lone F adatom on free-standing phosphorene-like (puckered) monolayer GeS by rev-vdW-DF2 (remark: one charge is never the lowest in HSE06 (negative U); such values missed their lab check) → (+1/0) defect level above the top of the valence band 0.61 eV, (+1/0) defect level below the bottom of the conduction band 1.04 eV, (+1/0) charge transition level relative to the vacuum level -4.54 eV, (0/-1) defect level above the top of the valence band 0.53 eV, (0/-1) defect level below the bottom of the conduction band 1.13 eV, (0/-1) charge transition level relative to the vacuum level -4.63 eV
model 2 of the a-SiO2/a-InGaZnO4 interface with a nearby O vacancy and added N, 0.5 Å into the amorphous InGaZnO4 from interface 2 by TASK (remark: one site in one model; one charge is only metastable; the glass itself may hold the carrier; includes a wider rearrangement of the stack; the same calculation in HSE06 missed its lab check) → E(+3/+2) − EV, with EV of amorphous InGaZnO4 -0.44 eV